HP1-SiS2, [010]–[100] shear strain: +1.2% by evGW0@r²SCAN => calculated energy band gap 5.2 eV
Sb2AsS2 (#12), +1.5% equibiaxial strain in (001) by r²SCAN+D3(BJ) => strain energy Es 2.532 meV atom⁻¹, avg. in-plane stress (+ = tension) 1.079 GPa
AsAl3N3Sb (#8) by DFT-r2SCAN => calculated energy band gap 0.0 eV
thortveitite-type Sc2Si2O7, under an applied pressure of 7.5 GPa by HSE06+BSE => electron–hole binding energy of the lowest direct excitonic state 1.138 eV, optical gap (lowest bright exciton) 6.081 eV, n_BSE(589 nm) 1.876 [observed: Sc2Si2O7 (C2/m) at ambient pressure: refractive index 1.785 (at 589 nm, middle principal value)]